Simulation summary

r2SCAN with HSE06 band edges gives an Oᵢ center in rhombohedral STO (SrTiO₃) (space group R3̄c, #167) (remark: further charges may be stable; By its imaginary polar vibration the perfect crystal would distort at 0 K, and these numbers are for the undistorted form) a (0/−2) defect level above the top of the valence band of 2.15 eV and a (0/−2) defect level below the bottom of the conduction band of 1.25 eV.
DFT-r2SCAN predicts that a tetragonal LuCu₂O₄(211) slab (space group I4₁/a, #88) (terminated by Cu over O, from the bulk band edges) has an E_vac − E_VBM of 4.7 eV.
DFT-r2SCAN predicts that a cubic Nd₄MgIr(110) slab (space group F4̄3m, #216) (terminated by Mg over Ir, 5 Nd and Nd₆Mg₂Ir₂) has a perpendicular relaxation of the outermost magnesium atoms away from the slab's central plane of -0.09 Å.
DFT-r2SCAN predicts that Mg on Si's site next to S on C's site in 4H-SiC (space group P63mc) has a (+1/0) defect level above the top of the valence band of 0.15 eV.